Simulation summary

amorphous-phase Ga$_2$O$_3$, Ga atom (bonded to 4 O; 3.58 Å from the defect) at an O vacancy (charge +2; the missing O was bonded to 3 Ga; nearest metals Ga at 1.6 Å, Ga at 2.0 Å, Ga at 2.1 Å, Ga at 3.6 Å and Ga at 3.6 Å) by r²SCAN (remark: such values missed their lab check; a learned potential made the glass; includes a lasting rearrangement of the glass) -> ⁷¹Ga quadrupolar coupling constant C_Q 10.3 MHz, quadrupolar asymmetry parameter η$_Q$ 0.35
amorphous In-Ga-Zn oxide (In:Ga:Zn = 1:2:1), Ga atom (bonded to 4 O; 3.33 Å from the defect) at interstitial H (charge -1; as a hydroxyl; nearest metals Zn at 2.3 Å, Ga at 2.6 Å, In at 2.7 Å, In at 2.7 Å and In at 2.8 Å) by r²SCAN (remark: such values missed their lab check; a learned potential made the glass; metals trap two of the electrons, and in HSE06 such forms are almost never as stable as charge +1; includes a lasting rearrangement of the glass; the sign means little, as η is near 1) -> ⁷¹Ga quadrupolar coupling constant C_Q 16.4 MHz, quadrupolar asymmetry parameter η$_Q$ 0.94
amorphous InGaO_x (In/Ga = 1/5), Ga atom (bonded to 4 O; 2.36 Å from the defect) at interstitial H (charge -1; as a hydroxyl; nearest metals Ga at 2.4 Å, Ga at 2.6 Å, Ga at 2.7 Å, Ga at 2.7 Å and Ga at 2.8 Å) by r²SCAN (remark: such values missed their lab check; a learned potential made the glass; metals trap two of the electrons, and in HSE06 such forms are almost never as stable as charge +1) -> ⁷¹Ga quadrupolar coupling constant C_Q -14.6 MHz, quadrupolar asymmetry parameter η$_Q$ 0.78
amorphous GaZnO_x (Ga/Zn = 5/1), Ga atom (neighbours O at 1.82, 1.87, 1.94, 1.95 and 2.05 Å; nearest metal Ga at 2.85 Å; 3.02 Å from the defect) at an O vacancy (charge +2; the missing O was bonded to 3 Ga; nearest metals Ga at 2.6 Å, Ga at 2.7 Å, Ga at 2.8 Å, Ga at 3.0 Å and Ga at 3.4 Å) by LAK on r²SCAN geometries (remark: such values missed their lab check; a learned potential made the glass; the sign means little, as η is near 1) -> ⁷¹Ga quadrupolar coupling constant C_Q -14.2 MHz, quadrupolar asymmetry parameter η$_Q$ 0.89
a-In–Ga–Zn–O with cation ratio In:Ga:Zn = 2:1:1, Ga atom (bonded to 5 O at 1.88 to 2.10 Å) (the higher in coupling of 2 such), quenched structure 8, no defects by r²SCAN with semicore states (remark: such values missed their lab check; a learned potential made the glass) -> ⁷¹Ga quadrupolar coupling constant C_Q -18.1 MHz
amorphous GaZnO_x (Ga/Zn = 2/1), Ga atom (bonded to 4 O; 3.03 Å from the defect) at interstitial H (charge +1; as a hydroxyl; nearest metals Ga at 2.4 Å, Zn at 2.5 Å, Ga at 2.6 Å, Ga at 3.0 Å and Ga at 3.1 Å) by r²SCAN (remark: such values missed their lab check; a learned potential made the glass; the sign means little, as η is near 1) -> ⁷¹Ga quadrupolar coupling constant C_Q 12.5 MHz, quadrupolar asymmetry parameter η$_Q$ 0.95
amorphous In-Ga-Zn oxide (In:Ga:Zn = 1:3:2), Ga atom (bonded to 4 O; 2.30 Å from the defect) at an O vacancy with one H 3.9 Å away (charge -1; as H on metal; the missing O was bonded to 2 Ga and 1 Zn; the metals nearest to the vacant site are Zn at 1.2 Å, Ga at 1.8 Å, Ga at 2.2 Å, Zn at 3.1 Å and Zn at 3.6 Å) by r²SCAN (remark: such values missed their lab check; a learned potential made the glass; metals trap two of the electrons, and in HSE06 such forms are almost never as stable as charge +1; includes a lasting rearrangement of the glass) -> ⁷¹Ga quadrupolar coupling constant C_Q 13.7 MHz, quadrupolar asymmetry parameter η$_Q$ 0.47
a-In–Ga–Zn–O with cation ratio In:Ga:Zn = 1:3:6, Ga atom (bonded to 4 O at 1.84 to 1.87 Å), quenched structure 7, no defects by r²SCAN with semicore states (remark: such values missed their lab check; a learned potential made the glass) -> ⁷¹Ga quadrupolar coupling constant C_Q 17.2 MHz
a-In–Ga–Zn–O with cation ratio In:Ga:Zn = 1:4:1, Ga atom (bonded to 4 O; 2.33 Å from the defect) at an O vacancy holding two H (charge +2; as one H on metal and a hydroxyl; the missing O was bonded to 2 Ga and 1 Zn; nearest metals Ga at 1.9 Å, Ga at 2.2 Å, Zn at 2.6 Å, Ga at 3.0 Å and Ga at 3.6 Å) by LAK on r²SCAN geometries (remark: such values missed their lab check; a learned potential made the glass; the sign means little, as η is near 1) -> ⁷¹Ga quadrupolar coupling constant C_Q 21.3 MHz
a-In–Ga–Zn–O with cation ratio In:Ga:Zn = 2:3:1, Ga atom (bonded to 5 O; 3.92 Å from the defect) at an O vacancy (charge 0; the missing O was bonded to 2 Ga and 1 Zn; nearest metals Ga at 1.6 Å, Ga at 1.7 Å, Zn at 2.7 Å, Ga at 3.4 Å and Zn at 3.5 Å) by LAK on r²SCAN geometries (remark: such values missed their lab check; a learned potential made the glass) -> ⁷¹Ga quadrupolar coupling constant C_Q -9.4 MHz
amorphous InGaO_x (In/Ga = 2/1), Ga atom (bonded to 6 O; 3.67 Å from the defect) at an O vacancy holding one H (charge -1; as H on metal; the missing O was bonded to 2 In and 2 Ga; nearest metals In at 1.9 Å, Ga at 1.9 Å, Ga at 2.1 Å, In at 2.6 Å and Ga at 3.5 Å) by HSE06 on r²SCAN geometries (remark: such values missed their lab check; a learned potential made the glass; metals trap two of the electrons, and in HSE06 such forms are almost never as stable as charge +1; the sign means little, as η is near 1) -> ⁷¹Ga quadrupolar coupling constant C_Q -16.6 MHz
amorphous InGaO_x (In/Ga = 1/2), Ga atom (bonded to 4 O; 3.71 Å from the defect) at interstitial H (charge -1; as H on metal; nearest metals In at 1.9 Å, In at 2.0 Å, Ga at 3.2 Å, Ga at 3.2 Å and In at 3.5 Å) by HSE06 on r²SCAN geometries (remark: such values missed their lab check; a learned potential made the glass; usually not the lowest form at this charge; includes a lasting rearrangement of the glass) -> ⁷¹Ga quadrupolar coupling constant C_Q 23.4 MHz
amorphous Ga-Zn oxide (Ga:Zn = 1:1), Ga atom (bonded to 4 O; 3.84 Å from the defect) at interstitial H (charge +1; as a hydroxyl; nearest metals Ga at 2.4 Å, Zn at 2.6 Å, Ga at 3.2 Å, Zn at 3.4 Å and Zn at 3.6 Å) by HSE06 on r²SCAN geometries (remark: such values missed their lab check; a learned potential made the glass; includes a lasting rearrangement of the glass; the sign means little, as η is near 1) -> ⁷¹Ga quadrupolar coupling constant C_Q 5.9 MHz
amorphous InGaZnO$_4$ cooled from the melt at 3 K/ps, Ga atom (bonded to 4 O; 2.32 Å from the defect) at an O vacancy holding two H (charge 0; as two H on metals; the missing O was bonded to 2 In and 2 Zn; nearest metals In at 2.0 Å, Zn at 2.0 Å, Zn at 2.2 Å, In at 2.7 Å and Ga at 3.3 Å) by LAK on r²SCAN geometries (remark: such values missed their lab check; a learned potential made the glass) -> ⁷¹Ga quadrupolar coupling constant C_Q -13.9 MHz
amorphous InGaO_x (In/Ga = 3/1), Ga atom (bonded to 5 O at 1.88 to 2.03 Å), quenched structure 7, no defects by r²SCAN with semicore states (remark: such values missed their lab check; a learned potential made the glass) -> ⁷¹Ga quadrupolar coupling constant C_Q -21.5 MHz
amorphous In-Ga oxide (In:Ga = 1:1), Ga atom (bonded to 6 O; 3.33 Å from the defect) at interstitial H (charge +1; as a hydroxyl; nearest metals Ga at 2.4 Å, In at 2.6 Å, In at 2.6 Å, In at 2.7 Å and In at 2.9 Å) by HSE06 on r²SCAN geometries (remark: such values missed their lab check; a learned potential made the glass) -> ⁷¹Ga quadrupolar coupling constant C_Q 19.4 MHz